Compound  Case  Theory  Remark  Result
amorphous HfO2 film surface with an areal OH density of 6.7/nm²  MoCl5 adsorbed on a full inhibitor layer of acetic acid (bound by AcOH + OH* → C2H3O2* + H2O; 6.7 per nm²), 1.19 nm² surface unit cell  optB88-vdW//r2SCAN+rVV10  not checked against measurements; one patch of a glass that a learned potential made  molecular adsorption energy (negative if bound) -1.38 eV
GaN:In (4.17 cat%), layered hexagonal structure with the layers fixed flat  cell and ions relaxed to zero stress, single Ga46In2N48 SQS cell  HSE06 on r2SCAN+rVV10 geometries  not checked against measurements  energy relative to the wurtzite phase 483.7 meV per formula unit
elementary step cyclo[CH2CH2CH2CH2CH2CH2CH2CH2]* → cyclo[CH2CH2CH2CH2CH2CH2CH2CH]* + H* on the Ir(111) surface  -  r2SCAN+rVV10//rev-vdW-DF2  not checked against measurements  reaction energy (each species adsorbed separately) -0.14 eV
Cu(111) (clean surface)  Mo atom (bonded to 2 O and 2 Cl, and to 2 Cu of the surface) of intact adsorbed MoO2Cl2, surface coverage 1.14 nm⁻²  PBEsol ΔSCF on r2SCAN+rVV10 geometries  its lab check passed, but had no case like this; partly dissociated, with a bond stretched by over 18%; its calibration, in a metal, may not carry over; at best metastable, as a reacted form is lower; less sure for a transition metal in a compound  core-level Mo 3d5/2 binding energy (from the Fermi level, calibrated to one measured line) 229.38 eV